With HSE06-D3(BJ)//r²SCAN+rVV10, we obtain for the reaction SiH4(g) → SiH3* + H* (dissociative adsorption; SiH3 goes to the Ge atom and H to the Si atom) at two neighbouring rebonded atoms at a step's foot (bare Si and bare Ge) on otherwise H-covered Si(001)-(2×1) with SB steps (rebonded) (4.73 nm² supercell) (remark: not checked against measurements) an E_ads of the unreacted molecule (negative = bound) of -0.45 eV and a product energy referenced to the separated reactants of -2.42 eV. Calculations on VOF2⁻(g) → VF2(g) + O⁻(g) with ωB97M-V//ωB97X-D3(BJ) (remark: not checked against measurements; unsure, as CCSD(T) disagrees) yield a 0 K dissociation energy of 6.37 eV. Calculations on the breaking of the Si–C bond in Si(CH2SiH3)2(OH)-CH2SiH3 (model cluster for SiC or SiCO) by aqueous HF (associative alternative to the lowest reaction path identified, at 1 M etchant with 3 more explicit waters) with PBE0-D3(BJ)/SMD//B3LYP-D4 (remark: this method missed its lab check) yield a ΔG‡ at 25 °C (maximum rise in G from the reactants or any prior minimum) of 161.5 kJ/mol. Calculations on Hf-site Y in monoclinic hafnium(IV) oxide (space group P21/c, #14) (charge +1, spin 1, about C1 symmetry, nucleus: O with 3 Hf at 2.04 to 2.16 Å, 2.7 Å from the atom with the most spin) with r²SCAN on HSE06 geometries (remark: a lower, rearranged state exists) yield a ¹⁷O NQCC of -1.58 MHz and a Voronoi spin population of the atom of 0.098 electrons. With rev-vdW-DF2, we obtain for S in place of one Ta atom 0.8 Å below the Si-terminated TaSi2(10-12) surface (S relaxes off the site) (remark: this method missed its lab check on pure metals; metastable, as the impurity lies lower away from the site) an E_sub (S from H2S(g) − H2(g), Ta to Ta(s)) of 1.11 eV and an energy of the impurity at this site relative to the same kind of site 4.2 Å deep (negative means more stable here) of -2.66 eV. With LAK on r²SCAN geometries, we obtain for a Zn atom (bonded to 4 O; 2.48 Å from the defect) at interstitial H (charge -1; as a hydroxyl; nearest metals Zn at 2.5 Å, In at 2.9 Å, Ga at 3.3 Å, Ga at 3.4 Å and Zn at 3.6 Å) in low-density a-InGaZnO4 (ρ = 4.75 g/cm³) (remark: such values missed their lab check; a learned potential made the glass; it may ionize in a larger cell; metals trap two of the electrons, and in HSE06 such forms are almost never as stable as charge +1; the sign means little, as η is near 1) a QCC C_Q for Zn-67 of 19.8 MHz. With LAK on r²SCAN geometries, we obtain for a Ga atom (neighbours O at 1.87, 1.88, 1.91, 1.91 and 2.09 Å; nearest metal Ga at 2.86 Å; 4.74 Å from the defect) at an O vacancy holding one H (charge 0; as H on metal; the missing O was bonded to 3 Ga; nearest metals Ga at 1.9 Å, Ga at 1.9 Å, Ga at 2.0 Å, Ga at 3.1 Å and Ga at 3.6 Å) in indium gallium oxide (amorphous, 1 In per 5 Ga) (remark: a learned potential made the glass; this form is never the stable one in HSE06) a s-projected atomic spin population (PAW sphere) of 0.004 electrons, a p-electron spin moment of the atom within its PAW sphere of 0.001 electrons and a local d spin magnetization in the PAW sphere of 0.001 electrons. With ωB97M-V//ωB97X-D3(BJ), we obtain for gaseous TaCl4(OSiMe3) (name: tetrachloro(trimethylsiloxo)tantalum) a Cl 3p component of the MO emptied upon vertical ionization of 99 % and an RMS radius of the vertically ionized orbital of 2.4 angstrom. With ωB97M-V//ωB97X-D3(BJ), we obtain for the gas-phase ligand-exchange reaction NbF5 + Al(CH3)3 → Nb(CH3)F4 + Al(CH3)2F (remark: not checked against measurements) a TS enthalpy at 298 K relative to separated reactants (singlet pathway, step 2 of 2) of -83.9 kJ/mol. Calculations on SiF on Ir(111) (supercell area of 1.03 nm²) with rev-vdW-DF2 yield a φ (coverage 1.0 nm⁻²) of 5.81 eV, an average net Bader charge on each adsorbate at 1.0 nm^-2 of 1.09 e, a φ (coverage 3.9 nm⁻²) of 5.80 eV, an average net Bader charge on each adsorbate at 3.9 nm^-2 of 1.14 e, a φ (coverage 5.8 nm⁻²) of 5.74 eV and an average net Bader charge on each adsorbate at 5.8 nm^-2 of 1.15 e. With r²SCAN+rVV10//rev-vdW-DF2, we obtain for the Ni(CO)2* → Ni(CO)* + CO* step on the Ni-terminated (100) facet of δ-Ni2Si, indexed with b < a < c (remark: this method puts whole depositions too far uphill) an energy change of the surface reaction, each species adsorbed on its own of -0.34 eV. Calculations on the reaction Si2H6(g) → SiH3* + SiH3* (dissociative adsorption) at the two atoms of one dimer (bare Si and bare Si) on otherwise Cl-terminated Si(001)-(2×1) (2.36 nm² supercell) with transition-state theory on HSE06-D3(BJ)//r²SCAN+rVV10 with a ωB97M-V cluster correction (remark: r2SCAN+rVV10 missed its lab check on barriers) yield a log₁₀ of the first-order rate constant for reaction from the adsorbed state, in s⁻¹, at 800 °C of 9.9 and a log₁₀ of the first-order rate constant for reaction from the adsorbed state, in s⁻¹, at 1000 °C of 10.2. With rev-vdW-DF2, we obtain for the reaction Rh(CH2CHCH2)(CO)2* → Rh(CH2CHCH)(CO)2* + H* on Si-terminated MnP-type RhSi(011) (axes b < a < c) (remark: this method missed its lab check; a lower path, on which other bonds change too, may exist) an E_TS − E_IS, with the adsorbed reactant as initial state of 1.38 eV and an apparent activation energy relative to the gas-phase reactant of -1.44 eV. Calculations on a pair of neutral Li and Xe atoms in vacuum (zero of energy at infinitely separated atoms, lowest electronic state obtained) with scalar-relativistic MP2 (remark: not checked against measurements) yield an interaction energy at a separation of 0.4 Å of 690.3 eV, an interaction energy at a separation of 0.45 Å of 518.2 eV, an interaction energy at a separation of 0.5 Å of 397.4 eV, an interaction energy at a separation of 0.6 Å of 241.0 eV, an interaction energy at a separation of 0.7 Å of 150.5 eV and an interaction energy at a separation of 0.8 Å of 97.73 eV. With PBEsol on rescaled r²SCAN geometries, we obtain for a suspended (100)-oriented film, 3.04 nm in thickness, of cubic copper (Cu) (space group Fm-3m, #225) (number of atomic layers N = 17) (remark: not checked against measurements) a per-atom excess energy E_exc vs. bulk (0 K) of 0.083 eV atom⁻¹ and an excess energy per unit nominal surface area at 0 K of 1.78 J/m^2. With r²SCAN+rVV10, we obtain for an O vacancy near the interface of amorphous HfO2 on monolayer WS2 (5.2 Å into the amorphous HfO2 from interface 1, at a site bonded to 4 Hf, Fermi level at the VBM of monolayer WS2, against O2 molecules) (remark: one site in one model; includes a wider rearrangement of the stack; not converged with the cell's size; a lower structure may be missing; not checked against measurements) a defect formation energy in charge state +2 of 1.08 eV. Calculations on the gas-phase protolysis SnCl2 + HCOOH → Sn(HCOO)Cl + HCl with transition-state theory with Eckart tunneling on PBE0-D3(BJ)//ωB97X-D3(BJ) (remark: the same calculation in ωB97M-V missed its lab check on rates) yield a log10 k at 100 °C (high-pressure limit, k in cm³ molecule⁻¹ s⁻¹) of -14.9, a log10 k at 200 °C (high-pressure limit, k in cm³ molecule⁻¹ s⁻¹) of -14.8, a log10 k at 300 °C (high-pressure limit, k in cm³ molecule⁻¹ s⁻¹) of -14.6 and a log10 k at 400 °C (high-pressure limit, k in cm³ molecule⁻¹ s⁻¹) of -14.5. Calculations on one N2 molecule in hydrogenated amorphous silicon carbonitride (a-SiCN:H, 21 at.% H, Si46N32C26H28 cell) (guest stationary in the most stable position of one cell, its centre 2.57 Å from the nearest atom of the empty glass, nearest guest–host pair N–H at 2.60 Å) with r²SCAN+rVV10 (remark: the glass is a bond-switching model; for the intact gas, which may also react with the glass) yield a maximum guest harmonic frequency in the frozen-host approximation of 2480 cm⁻¹, a 2nd highest harmonic frequency of the guest (host atoms fixed) of 100 cm⁻¹, a 3rd highest harmonic normal-mode frequency of the gas species with the glass network fixed of 80 cm⁻¹, a 4th highest harmonic frequency of the guest (host atoms fixed) of 70 cm⁻¹, a 5th highest harmonic frequency of the guest (host atoms fixed) of 60 cm⁻¹ and a 6th highest harmonic frequency of the guest (host atoms fixed) of 40 cm⁻¹. With PBEsol on rescaled r²SCAN geometries, we obtain for a freestanding [100]-oriented nanowire, 0.98 nm in diameter, of cubic elemental rhodium (Rh) (space group Fm-3m, #225) (periodic cell containing 21 atoms) (remark: functionals differ widely on its moments) a max. site magnetic moment of 0.00 μ_B. With optB88-vdW//r²SCAN+rVV10, we obtain for the reaction Ru(tmm)(CO)3 → C7H5O3Ru* + H* (by C-H scission; Ru(tmm)(CO)3 = tricarbonyl(trimethylenemethane)ruthenium) at a full inhibitor layer of butylphosphonic acid (bound by BuPO3H2 → PC4H10O3* + ½ H2; 5.7 per nm²) on bare ruthenium(0001) (surface cell area 1.57 nm²) (remark: not checked against measurements; a surface atom is drawn up, over an unknown barrier; from a constrained structure, not a true saddle; its electronic state is in doubt; the reference layer relaxed to a lower form) a ΔE‡ relative to the separated reactants of 7.50 eV, an activation energy E_a referenced to the adsorbed state of 8.03 eV and an E_TS(inhibited) − E_TS(uninhibited), each at its best site of 10.23 eV. With HISS + transition-state theory with r²SCAN prefactors, we obtain for vacant O site in amorphous In–Ga–Zn oxide (In:Ga:Zn = 2:1:2) (161-atom supercell, sample 7) (remark: a learned potential made the glass; not checked against measurements; the highest saddle's energy is only estimated) a common logarithm of the defect's diffusion coefficient in cm² s⁻¹, charge state +2, 100 °C of -22.4, a common logarithm of the defect's diffusion coefficient in cm² s⁻¹, charge state +2, 200 °C of -17.7, a common logarithm of the defect's diffusion coefficient in cm² s⁻¹, charge state +2, 300 °C of -14.6 and a common logarithm of the defect's diffusion coefficient in cm² s⁻¹, charge state +2, 400 °C of -12.4. Calculations on an In atom (with a share of the trapped electrons; neighbours O at 2.11, 2.16 and 2.34 Å; nearest metal Ga at 2.65 Å; 2.75 Å from the defect) at interstitial H (charge -1; as a hydroxyl; nearest metals Ga at 2.3 Å, In at 2.5 Å, In at 2.7 Å, In at 2.9 Å and Zn at 3.2 Å) in amorphous phase of In-Ga-Zn-O with 2:2:1 cation stoichiometry with LAK on r²SCAN geometries (remark: such values missed their lab check, which had only other elements; a learned potential made the glass; metals trap two of the electrons, and in HSE06 such forms are almost never as stable as charge +1; the sign means little, as η is near 1) yield a C_Q(¹¹⁵In) of 335 MHz and an EFG asymmetry parameter η of 0.95. Calculations on the AbA-CaC-AbA polytype of 3-layer WS2 (registry given bottom first, anions in caps, symmetric dual-gate FET doping, electronic T = 300 K, frozen ions) with rev-vdW-DF2 with spin-orbit coupling (remark: not checked against measurements) yield a layer-resolved hole fraction (layer 1 from the bottom, n_h = 0.3×10¹³ cm⁻²) of 0.23, a layer-resolved hole fraction (layer 2 from the bottom, n_h = 0.3×10¹³ cm⁻²) of 0.55, a layer-resolved hole fraction (layer 3 from the bottom, n_h = 0.3×10¹³ cm⁻²) of 0.23, a layer-resolved carrier fraction (layer 1 from the bottom, n_e = 0.3×10¹³ cm⁻²) of 0.22, a layer-resolved carrier fraction (layer 2 from the bottom, n_e = 0.3×10¹³ cm⁻²) of 0.55 and a layer-resolved carrier fraction (layer 3 from the bottom, n_e = 0.3×10¹³ cm⁻²) of 0.22. With r²SCAN+rVV10, we obtain for amorphous Al2O3 bearing 7.2 OH per nm², with adsorbed SiH3Cl (molecular adsorption, coverage 0.90 nm⁻²) (remark: one small patch, and a learned potential made the glass; the surface is metastable, as it has a lower form; a bond of the surface opens) a length of the shortest adsorbate-to-surface Si-O bond of 1.92 angstrom, a shortest O-H···Cl hydrogen bond length, from surface H to acceptor Cl of 2.14 angstrom, a maximum change in Si–Cl bond length upon adsorption of 0.282 angstrom and a maximum change in Si–H bond length upon adsorption of -0.004 angstrom. With CCSD(T)//ωB97X-D3(BJ), we obtain for the gas-phase ligand exchange SnCl4 + SiH2I2 → SnCl3I + SiH2ClI (remark: not checked against measurements; its basis overbinds saddles with such heavy atoms, so the barrier is probably too low) a H(TS) − H(separated reactants) at 298 K on the singlet (S = 0) surface of 101.1 kJ/mol. Calculations on MoOCl4 adsorbed on amorphous Ta2O5 with 4.7 OH per nm² (1.27 nm² cell) with ωB97M-V//r²SCAN+rVV10 (remark: not checked against measurements; includes a surface proton's move; one patch of a glass that a learned potential made; the slab has a lower form) yield a molecular E_ads, negative for exothermic adsorption of -1.65 eV. With DFT-r2SCAN, we obtain for hexagonal strontium digallide (SrGa2) (space group P6/mmm, #191) (geometry optimized at the r²SCAN level) a ρλ along the a axis at constant λ of 17.3 ×10⁻¹⁶ Ω m², a ρλ along the c axis at constant λ of 39.4 ×10⁻¹⁶ Ω m² and a ρλ product (constant mean free path, from the direction-averaged conductivity) of 21.3 ×10⁻¹⁶ Ω m². Calculations on CF3C(O)CC(CF3)O(a) → CF2C(O)CC(CF3)O(a) + F(a) on the Al-terminated (001) face of θ-CuAl2 with optB88-vdW//rev-vdW-DF2 (remark: not checked against measurements) yield an energy change of the surface reaction, each species adsorbed on its own of -1.75 eV. With r²SCAN ΔSCF on HSE06+D3(BJ) geometries, we obtain for a Mo atom (bonded to 6 S at 2.38 to 2.39 Å; 3.1 Å into the monolayer MoS2 from the interface) in a stack of amorphous SiO2 on monolayer MoS2 (remark: atoms' shifts narrowly missed their lab check; one small model of the interface) a core-level Mo 3d binding-energy shift (relative to the mean line inside the monolayer MoS2) of 0.00 eV. Calculations on a complex of H at an interstitial site and H at an interstitial site in α-quartz silicon(IV) oxide (q = -1, S = 1/2, approximately C2 symmetry) with DFT-HSE06 (remark: this charge is never the stable one) yield an integrated spin density summed over all H sites of 0.80 electrons, an integrated spin density summed over all O sites of 0.14 electrons and an integrated spin density summed over all Si sites of 0.06 electrons. Calculations on Zr-site Ta in monoclinic zirconium(IV) oxide with r²SCAN with HSE06 band edges + a polaron self-interaction correction (remark: spin-orbit coupling matters here, and is left out; less sure for a partly filled d or f shell; the host's gap may be too narrow; this method missed its lab check) yield a (+1/0) donor level above the valence band of 4.31 eV and a (+1/0) donor level below the conduction band of 0.90 eV. With RPBE//r²SCAN+rVV10, we obtain for the reaction Si2H6(g) → SiH3* + SiH3* (dissociative adsorption; SiH3 goes to the Si atom and SiH3 to the Sn atom) at the two atoms of one dimer (bare Si and bare Sn) on otherwise H-covered Si(001)-2×1 (2.36 nm² cell) (remark: not checked against measurements; one fragment hasn't reached its own site; other bonds change too) a product energy referenced to the separated reactants of 0.47 eV.